Calculated properties

crystal, space group, case, theory, remark, result
MgF2(110), -, "reaction Mg(OCH3)2* → Mg vacancy + Mg(OCH3)2(g) at a top Mg atom (originally bonded to 5 F), 1.58 nm² slab cell", ωB97M-V//r2SCAN+rVV10, not checked against measurements; a state may be metastable, E_des(etch product) 6.03 eV
m-hafnium(IV) oxide, -, "tungsten-tin pair (W_Hf–Sn_Hf), charge 0, spin 1, about C1 symmetry, nucleus: Sn with 7 O at 2.03 to 2.35 Å, part of the defect, 3.41 Å from the atom with the most spin", HSE06, -, Voronoi spin population of the atom 0.014 electrons; site-projected net spin of s character (PAW sphere) 0.017 electrons; p contribution to the site's PAW-sphere spin magnetisation 0.005 electrons
the gas-phase ligand exchange Rh(hfac)(CO)2 + SiH2I2 → RhI(CO)2 + SiH2IOC(CF3)(CHC(CF3)(O)), -, hfac: hexafluoroacetylacetonate, ωB97M-V//ωB97X-D3(BJ), not checked against measurements; the saddle lies below the separated products, "Δ‡H at 298 K (singlet PES, referenced to separated reactants) 65.6 kJ/mol"
otherwise Cl-terminated Si(001)-(2×1), -, "reaction F* + H* → HF(g) (recombinative desorption) at the two atoms of one dimer (Si-F and Ge-H), A_cell = 2.36 nm²", r2SCAN+rVV10, -, "outward dipole moment of the cell at the transition state relative to the unreacted surface 0.11 e Å; Hirshfeld charge at the TS geometry of the Si atom taking part in the reaction 0.14 e; Hirshfeld charge at the TS geometry of the Ge atom taking part in the reaction -0.07 e; Hirshfeld charge at the TS geometry of the F atom taking part in the reaction -0.07 e; Hirshfeld charge at the TS geometry of the H atom taking part in the reaction 0.12 e; outward dipole of the supercell after the reaction and removal of any gaseous by-product, minus that of the pre-reaction surface 0.04 e Å"
wurtzite gallium mononitride, "P63mc, hexagonal", "lithium-manganese pair (Li_i–Mn_Ga), charge 0, spin 5/2, about Cs symmetry, nucleus: Ga with 4 N at 1.90 to 2.02 Å and 1 Li at 2.33 Å, 3.42 Å from the atom with the most spin, mean of 2 alike", HSE06, the isotropic part lacks core polarization, smallest-magnitude principal value of the ⁶⁹Ga hyperfine tensor 11.0 MHz; ⁶⁹Ga A-tensor eigenvalue of intermediate magnitude 11.5 MHz; largest-magnitude principal value of the ⁶⁹Ga hyperfine tensor 13.3 MHz
Al3 Ga1 P4, "P-43m, cubic", "interstitial iron atom (Fe_i), ordered alloy", HSE06, a lower state may be missing; this method missed its lab check, most positive stable charge 2 e; lowest stable charge state 0.00 e
OH-terminated α-cristobalite SiO2(101) with 4.9 single Si-OH groups per nm², -, "gain peak (mostly the antisymmetric Si-O stretch of O bonded to two Si) in the infrared difference spectrum (after less before, reacting groups only, field normal to the surface, 20 cm-1 line width) of the step O-SiMe3* + SiH(NMe2)3 → O-SiH(NMe2)2* + SiMe3(NMe2) (earlier: SiMe3(NMe2) binds at O-H and loses NMe2 as HNMe2), 1.6 nm² per periodic cell", r2SCAN+rVV10, not checked against measurements; the product may have lower forms, increase in infrared intensity per cell (equivalent single line of the same height) 200 km/mol
one Sr atom on free-standing monolayer 1H-MoS2 with three empty S columns about one ring, -, -, HSE06+rVV10 on r2SCAN+rVV10 geometries, the same calculation in r2SCAN+rVV10 missed its lab check, "transition-state energy relative to the isolated atom, for passage through the sheet -0.58 eV; energy relative to an adatom on the pristine sheet at the transition state for passing through 1.00 eV"
amorphous Al2O3 on amorphous InGaZnO4, -, O atom (bonded to 4 Al at 1.84 to 2.15 Å; 2.8 Å from the defect's centre; 3.2 Å into the amorphous Al2O3 from the interface) at In on Al's site (charge 0; 1.4 Å into the amorphous Al2O3 from the interface) in a stack, PBEsol ΔSCF on HSE06 geometries, atoms' shifts narrowly missed their lab check; one small model of the interface; includes a wider rearrangement of the stack; atoms move off their sites, "oxygen 1s binding energy minus its average over the interior of the amorphous Al2O3 lacking the defect 0.54 eV; initial-state part of ΔE_B(O 1s) w.r.t. the mean E_B of interior sites in amorphous Al2O3 with the defect absent 0.66 eV; O 1s final-state shift, referenced to the mean peak position in the interior of the pristine amorphous Al2O3 -0.12 eV"
amorphous phase of In2O3, -, "reaction In-O + HCl → In-Cl + H-O of one molecule with one In-O bond, at one 2.21 Å bond picked for a low transition state, with the attacked In bonded to 5 O, and the leaving O to 4 In at angles of 91°, 97° and 155° to the bond, in the product", r2SCAN+rVV10, a learned potential made the glass; other bonds change too; the molecule falls apart with no barrier, Bader effective charge of the In being attacked 1.92 e; atoms-in-molecules (AIM) net charge of the leaving oxygen -1.30 e; AIM charge on the chlorine atom from the reactant molecule -0.67 e; QTAIM charge of the transferred H atom 0.62 e
O vacancy near the interface of orthorhombic HfO2(100) on amorphous SiO2, -, "site in the amorphous SiO2 film, 5.9 Å off interface 2, CN = 2 (Si)", HSE06, one site in one model; a metastable level; this method missed its lab check, +1/0 trap level above the valence band edge of amorphous SiO2 1.22 eV; E_CBM(a-SiO2) − ε(+1/0) 6.25 eV
Al transport along the Σ9 (221) symmetric [1-10]-tilt grain boundary in face-centered cubic Rh, -, -, RPBE, the same calculation in r2SCAN missed its lab check, segregation energy from the energetically most favorable site in bulk rhodium (negative if exothermic) -0.07 eV
pristine MgO(100), -, "surface O atom (bonded to Mg, and to C of the adsorbate; 2.2 Å above the adsorbate-free surface's top heavy atom) beside reacted hexafluorobutadiene (split into C4F5 (on Mg and O) and F (on Mg)), at a coverage of 0.71/nm²", PBEsol ΔSCF on r2SCAN+rVV10 geometries, "its lab check passed, but had no case like this; other products may be lower", "O 1s binding energy (referenced to the vacuum level of the adsorbate-free surface, calibrated to one measured line) 536.23 eV; E_B(O 1s) − E_B(substrate O 1s) 2.19 eV"
GaN in the NaCl (B1) structure containing 12.5% zinc and 4.17% tungsten on the metal sites, -, "0 GPa, Ga40Zn6W2N48 quasirandom supercell, single configuration", HSE06 on r2SCAN+rVV10 geometries, the same calculation in r2SCAN+rVV10 missed its lab check, E − E_wz 793.7 meV per formula unit
monoclinic zirconium(IV) oxide, "P21/c, monoclinic", "palladium-on-zirconium substitution (Pd_Zr), charge -1, spin 1/2, about C1 symmetry, nucleus: O with 1 Pd at 2.14 Å and 3 Zr at 2.16 to 2.27 Å, 2.14 Å from the atom with the most spin", r2SCAN on HSE06 geometries, -, ¹⁷O quadrupole coupling constant -3.63 MHz; Voronoi spin population of the atom 0.013 electrons
otherwise H-terminated Si(001)-(2×1), -, "reaction Si2Cl6(g) → Si2Cl5* + Cl* (dissociative adsorption) at neighbouring atoms of two dimers in one row (bare Si and bare Si), in-plane supercell area 2.36 nm²", r2SCAN+rVV10, not checked against measurements, "pre-reaction adsorption energy, negative when bound -0.54 eV; ΔE_rxn from the separated reactants to the product -2.74 eV"
Co(Me-amd)2 adsorbed on Co/Si-terminated CoSi(100) precovered with 2.6 N(CH3)2 per nm², -, "1.56 nm² cell, Me-amd: N,N'-dimethylacetamidinate", RPBE//rev-vdW-DF2, the same calculation in rev-vdW-DF2 missed its lab check on clean surfaces, "chemisorption or physisorption energy (negative if bound) 0.43 eV; E_ads − E_ads(clean surface), positive if weaker 2.86 eV"
an adatom of As on free-standing monolayer 2H-WS2, -, -, r2SCAN+rVV10, not checked against measurements, E^f[X^0] with μ_As fixed at bulk elemental As 2.77 eV
"Hf0.5Zr0.5O2:Ca (Pca2₁, 6.25% cation-site substitution, 3.12% of O sites vacant for charge balance)", -, "(001) layer under equibiaxial strain of 0%, one Hf15Zr15Ca2O62 special quasi-random cell, domain-wall-free polarization reversal through the tetragonal phase", HSE06 on r2SCAN+rVV10 geometries, not checked against measurements, barrier height for polarization switching 41.4 meV per formula unit
gaseous PbMe, -, name: methyllead, binary-encounter-Bethe (BEB) theory on G0W0 levels//ωB97X-D3(BJ), "not checked against measurements; too low, as an outer core shell is left out", "electron-impact ionization rate constant (Maxwellian EEDF, T_e = 2 eV) 1.6e-15 m³/s; electron-impact ionization rate constant (Maxwellian EEDF, T_e = 3 eV) 7e-15 m³/s; electron-impact ionization rate constant (Maxwellian EEDF, T_e = 5 eV) 2.7e-14 m³/s; electron-impact ionization rate constant (Maxwellian EEDF, T_e = 10 eV) 9.2e-14 m³/s"
reaction Cu(P(CH3)3)(acac)* → Cu(acac)* + P(CH3)3* on Al-terminated θ-CuAl2(001) precovered with 5.5 C2H5 per nm², -, "1.83 nm² cell, acac: acetylacetonate", r2SCAN+rVV10//rev-vdW-DF2, "the same calculation in rev-vdW-DF2 missed its lab check on clean surfaces' barriers; the surface itself rearranges; the layer rearranges into a higher form than its reference, and a lower one may exist; a lower path, on which other bonds change too, may exist; any barrier to entering the layer is left out", "apparent activation barrier, referenced to the gas-phase reactant -0.69 eV"
Ni(CH3CH(CH2)NC(CH3)NCH(CH3)CH3)(iPr-amd) adsorbed on Ni/Si-terminated NiSi(010) (axes b < a < c), -, "iPr-amd: N,N'-diisopropylacetamidinate", rev-vdW-DF2, "the surface itself rearranges; some starts fell apart, so it may be short-lived", longest Ni-N bond length in the adsorbate 2.12 Å
pristine TiN(100), -, "N atom (in C4H12NSi; bonded to 2 C and Si, and to Ti of the surface) of the adsorbed product of the step SiH2(NEt2)2 → SiH2(NEt2)* + NEt2*, at a coverage of 0.86/nm²", r2SCAN on r2SCAN+rVV10 geometries, the program warned about the relaxation's electronic state; the product may have lower forms, initial-state Bader charge of N (no core hole) -1.53 e
gas-phase formation of Ta(NH2NH)(CH3)3Cl and HCl from Ta(CH3)3Cl2 and N2H4 by protonolysis, -, -, PBE0-D3(BJ)//ωB97X-D3(BJ), the same calculation in ωB97M-V missed its lab check on activation energies; one step's saddle wasn't found in DFT, "TS enthalpy at 298 K relative to separated reactants (singlet pathway, step 2 of 2) -13.8 kJ/mol"